RbPBr₆ in C2/m, monoclinic, -1.5% (001) biaxial strain
functional: DFT (PBEsol)
strain-induced change in total energy: 0.623 meV atom⁻¹
average in-plane stress (tensile positive): -0.173 GPa

SrCu₂O₂ in I4₁/amd, tetragonal, ε_[001] = +2%, uniaxial
functional: r²SCAN+D4
strain-induced change in total energy: 2.455 meV atom⁻¹
uniaxial normal stress (compression negative): 2.704 GPa

InGa₅Sb₆ in P3m1, trigonal, -3% (101̄0) biaxial strain
functional: r²SCAN+D3(BJ)
strain-induced change in total energy: 19.70 meV atom⁻¹
average in-plane stress (tensile positive): -3.691 GPa

La₄Cu₃Ge in Pmm2, orthorhombic, +1.6% (001) biaxial strain
functional: PET-MAD-S 1.6 (machine-learned potential)
strain-induced change in total energy: 2.847 meV atom⁻¹
average in-plane stress (tensile positive): 1.177 GPa

molybdenum mononitride (MoN) in P6₃/mmc, hexagonal, ε_[0001] = +1.5%, uniaxial
functional: PET-MAD-S 1.6 (machine-learned potential)
strain-induced change in total energy: 3.100 meV atom⁻¹
uniaxial normal stress (compression negative): 6.957 GPa

BaSrSn₂N₄ in I4̄, tetragonal, ε_[110] = +1%, uniaxial
functional: r²SCAN+rVV10
strain-induced change in total energy: 0.210 meV atom⁻¹
uniaxial normal stress (compression negative): 0.394 GPa

GaNbO4 in C2/m, -0.75% biaxial strain in the (001) plane
functional: DFT (PBEsol)
strain-induced change in total energy: 1.515 meV atom⁻¹
average in-plane stress (tensile positive): -2.598 GPa

CdHgSeTe in R3m, rhombohedral, +3% (0001) biaxial strain
functional: SevenNet-l3i5+D3(BJ) (machine-learned potential)
strain-induced change in total energy: 12.35 meV atom⁻¹
average in-plane stress (tensile positive): 2.037 GPa

MgInAlO₄ in R3m, rhombohedral, ε_[0001] = +2%, uniaxial
functional: MS0
strain-induced change in total energy: 2.980 meV atom⁻¹
uniaxial normal stress (compression negative): 4.250 GPa

rock-salt MgSe in Fm-3m, +4.5% biaxial strain in the (110) plane, other dimensions held
functional: SCAN
strain-induced change in total energy: 37.89 meV atom⁻¹
average in-plane stress (tensile positive): 6.133 GPa

NaO₂Cl in C2/c, monoclinic, ε_[001] = +1%, uniaxial
functional: MACE-MPA-0 (machine-learned potential)
strain-induced change in total energy: 0.183 meV atom⁻¹
uniaxial normal stress (compression negative): 0.370 GPa

delafossite YCuO₂ in R3̄m, rhombohedral, +2% (112̄0) biaxial strain
functional: DFT (r2SCAN)
strain-induced change in total energy: 9.895 meV atom⁻¹
average in-plane stress (tensile positive): 5.095 GPa

zincblende beryllium selenide in F4̄3m, cubic, -1.5% (001) biaxial strain
functional: DFT (PBEsol)
strain-induced change in total energy: 3.563 meV atom⁻¹
average in-plane stress (tensile positive): -2.229 GPa

In₄AsSb₃ in Pmm2, orthorhombic, +1% (001) biaxial strain
functional: DFT (PBEsol)
strain-induced change in total energy: 1.140 meV atom⁻¹
average in-plane stress (tensile positive): 0.522 GPa

beta-HgS in F-43m, +3% biaxial strain in the (001) plane, other dimensions held
functional: Stillinger-Weber (force field)
strain-induced change in total energy: 20.06 meV atom⁻¹
average in-plane stress (tensile positive): 4.038 GPa

paraelectric barium aluminum oxide, ε_[11̄00] = -1.5%, uniaxial
functional: PET-MAD-S 1.6+D3(BJ) (machine-learned potential)
strain-induced change in total energy: 1.190 meV atom⁻¹
uniaxial normal stress (compression negative): -1.731 GPa